DFT results

Compound	System	Method	Remark	Result
amorphous In-Ga-Zn oxide (In:Ga:Zn = 2:3:1)	Ga atom (bonded to 5 O at 1.88 to 1.98 Å), defect-free, quenched sample 4	r2SCAN with semicore states	such values missed their lab check; a learned potential made the glass	C_Q(⁷¹Ga) 17.1 MHz
β-Si₃N₄ (0001) slab with 6.0 surface NH₂ and 6.0 surface NH per square nanometer	etch step (*N)2SiF2 + HF(g) + NH3(g) → (*N)SiF3 + *NH + NH3(g) (HF breaking the Si-N back bond, with NH3 as the proton's relay; once the site has reacted with 1 HF; the site also has a dative bond to *NH2), 1.50 nm² supercell	RPBE//r2SCAN+rVV10	r2SCAN+rVV10 missed its lab check on barriers	activation energy from the adsorbed state 2.02 eV; relative energy of the transition state, with the separated reactants as zero 1.22 eV; E_TS − E_products(ads) 0.93 eV